- an O dangling bond (backed by two Hf) with added H near the interface of amorphous HfO2 on monolayer WSe2, 1.5 Å into the amorphous HfO2 from interface 1: r²SCAN+rVV10 (remark: one site in one model; a lower structure may be missing; not checked against measurements) binding energy (positive if bound) relative to interstitial H 5.3 Å into the amorphous HfO2 (Fermi level at the VBM of monolayer WSe2) 0.95 eV, binding energy (positive if bound) relative to interstitial H 5.3 Å into the amorphous HfO2 (Fermi level at mid-gap of monolayer WSe2) 0.95 eV, binding energy (positive if bound) relative to interstitial H 5.3 Å into the amorphous HfO2 (Fermi level at the CBM of monolayer WSe2) 0.67 eV